We ran HSE06+rVV10 on r2SCAN+rVV10 geometries on one Mg atom on free-standing monolayer InSe with one Se vacancy in the upper face (remark: not checked against measurements; leaving the opening costs more; a lower state that displaces an atom of the sheet isn't counted) and found that its permeation barrier across the sheet, referenced to the lowest-energy site is 0.89 eV.